First-principles data

crystal & system & theory & remark & overall reaction energy, from separated reactants to separated products [eV] & energy of reaction from isolated reactants to adsorbed products, before any product desorbs [eV] & E$_{des}$ (product) [eV] \\
\hline
β-Si$_3$N$_4$(0001) surface with 6.0 NH$_2$/nm² and 6.0 NH/nm² & reaction N-H* + ZrCl4 → N-ZrCl3* + HCl (first ligand exchange), 1.50 nm² cell & ωB97M-V//r2SCAN+rVV10 with a CCSD(T) cluster correction & not checked against measurements & -0.43 & -0.83 & 0.39 \\